{"formula": "Ti2GeN", "sg": "R-3m, #166", "case": "Ga substituting for Ge, 1 in 7", "xc": "DFT-LDA", "electronic DOS in a window of about ±0.4 eV centered on the Fermi energy [states/eV per atom]": 0.653}
{"formula": "Y2SnN", "sg": "P6_3/mmc, #194", "xc": "r²SCAN+D3(BJ)-ATM", "electronic DOS in a window of about ±0.4 eV centered on the Fermi energy [states/eV per atom]": 0.325}
{"formula": "Ti2Ir2Co2GaAl", "sg": "P-4m2", "case": "neutral Co-on-Ti antisite (site 1 of 2), 32-atom cell", "xc": "GGA-PBEsol", "electronic DOS in a window of about ±0.4 eV centered on the Fermi energy [states/eV per atom]": 0.551, "electron spin polarization in an energy window around EF [%]": 20.07, "net spin magnetic moment per cell [μB]": 9.052, "maximum spin magnetic moment on a single atom [μB]": 1.309}
{"formula": "Nb4GaC2P", "sg": "P-6m2", "case": "neutral Nb interstitial, 32-atom cell", "xc": "r²SCAN+rVV10+SOC", "electronic DOS in a window of about ±0.4 eV centered on the Fermi energy [states/eV per atom]": 0.334}
{"formula": "Au2In3Sb", "sg": "P-4m2, #115", "case": "Pb substituting for In (site 3 of 3), 16.7% Pb", "xc": "WC", "electronic DOS in a window of about ±0.4 eV centered on the Fermi energy [states/eV per atom]": 0.380}
{"formula": "Hf3Zr3In", "sg": "P6_3/m, #176", "case": "Ti substituting for Zr, 1 in 12", "xc": "HSE", "electronic DOS in a window of about ±0.4 eV centered on the Fermi energy [states/eV per atom]": 0.697}
{"formula": "Y2Pd6PS7", "sg": "R3, #146", "case": "far pair", "xc": "GGA-PBEsol", "electronic DOS in a window of about ±0.4 eV centered on the Fermi energy [states/eV per atom]": 0.257}
{"formula": "CaCoMnGe2", "sg": "I-4m2, #119", "xc": "r²SCAN", "remark": "doubtful: the run may have ended in a false, metastable or unconverged electronic or spin state", "electronic DOS in a window of about ±0.4 eV centered on the Fermi energy [states/eV per atom]": 0.652, "electron spin polarization in an energy window around EF [%]": -18.38}
{"formula": "Mg3La3AuIn2", "sg": "P31m", "xc": "TM", "electronic DOS in a window of about ±0.4 eV centered on the Fermi energy [states/eV per atom]": 0.871}
{"formula": "AlInB2Sb3As", "sg": "Cm, #8", "xc": "r²SCAN+rVV10", "electronic DOS in a window of about ±0.4 eV centered on the Fermi energy [states/eV per atom]": 0.129, "mixing energy relative to In2B2Sb3As and Al2B2Sb3As in the P3m1 structure [meV/atom]": 2.901}
{"formula": "Ca2CuGe2", "sg": "C2/m, #12", "case": "Ta substituting for Ca (11-fold site), 1 in 12", "xc": "rev-vdW-DF2", "electronic DOS in a window of about ±0.4 eV centered on the Fermi energy [states/eV per atom]": 0.337}
{"formula": "SrIr2As2", "sg": "I4/mmm, #139", "case": "Al substituting for As, 1 in 10", "xc": "GGA-PBEsol", "electronic DOS in a window of about ±0.4 eV centered on the Fermi energy [states/eV per atom]": 0.414}